Simulation summary

Within DFT-r2SCAN, KCuF6 [#12] is found to have an electron effective mass m* of 2.90 mₑ. Within r2SCAN+U+rVV10, YAgMnCl6 [#163] is found to have an electron effective mass m* of 1.60 mₑ. C5H6O2 [#19] was studied in r2SCAN+rVV10, where its electron effective mass m* equals 2.40 mₑ. Within r2SCAN+rVV10, K3Bi3SnS8 [R-3m] is found to have an electron effective mass m* of 0.54 mₑ. Within r2SCAN+rVV10, Cs2Ni2PtSe4 [#69] is found to have an electron effective mass m* of 1.70 mₑ. Within r2SCAN+rVV10, K2ICl [R-3m] is found to have an electron effective mass m* of 0.41 mₑ. Within r2SCAN+rVV10, Rb2KAgO2 [#58] is found to have an electron effective mass m* of 0.76 mₑ. BiSbS3 [#62] was studied in r2SCAN+rVV10, where its electron effective mass m* equals 0.35 mₑ.